Calculated properties

DFT (PBE) predicts that a Cu2As(001) slab (P4/nmm) (5.9 Å thick film) has a work function of 4.99 eV.
r2SCAN meta-GGA gives the (11-20) surface of GaAlPSb (R3m) (8.3 Å film) a surface energy of 0.56 J/m².
DFT (PBE) predicts that the (001) surface of HfTi4N5 (I4/m) (6.5 Å film) has a surface energy of 1.27 J/m².
rSCAN predicts that a (111)-oriented surface of K2Te (potassium telluride) (Fm-3m) (19.0 Å thick film) has an ionization energy of 3.70 eV.
EAM (force field) predicts that TiW4 (Fmmm) has a lowest optical phonon at the zone centre (negative if imaginary) of 61.06 cm⁻¹.
revPBE+D3(BJ) gives a rocksalt gallium nitride(001) slab (8.5 Å thick film) an electron affinity of 4.24 eV. When GaN (wurtzite, P63mc) is measured, the electron affinity is 4.1 eV (298 K).
DFT (PBEsol) gives a Sn_In center in InBSb2 (P-4m2) (substituted fraction x = 1/8) a substitution energy of 0.50 eV.
DFT (PBE) predicts that Ca substituting for La in rock-salt LaAs (Fm-3m) (3.7% Ca) has a density of states within about 0.4 eV of the Fermi level of 0.191 states/eV per atom.
HSE06@PBE predicts that a PdK2C2(11-20) slab (P-3m1) (7.8 Å thick film) has an ionization energy of 3.86 eV.
DFT (PBE) predicts that a neutral V_Na center (site 2 of 2) in Al4LiNa3O8 (C2) (32-atom cell, chemical potentials of the pure elements) (remark: doubtful: it includes the strain energy of another functional's geometry) has a formation energy of 3.97 eV.
SevenNet-0 (machine-learned potential) gives a neutral V_Ta center in MoTaS3Se (P3m1) (24-atom cell, chemical potentials of the pure elements) (remark: doubtful: it includes the strain energy of another functional's geometry) a formation energy of 2.73 eV.
r2SCAN meta-GGA predicts that the (010) surface of IrPtSi2 (P21/m) (5.3 Å film) has a work function of 4.89 eV.